## O-deficient site (V_O) with 2 H added, close to the a-HfO<sub>2</sub>/a-In<sub>2</sub>O<sub>3</sub> interface, 6.5 Å from interface 1 on the amorphous In<sub>2</sub>O<sub>3</sub> side
TASK results
remark: one site in one model; shallow levels aren't counted; the passivant doesn't stay bonded at the defect; a nearby site is lower; a lower state of another sort isn't counted; includes a wider rearrangement of the stack
stable charge across the gap of amorphous In2O3: 4 e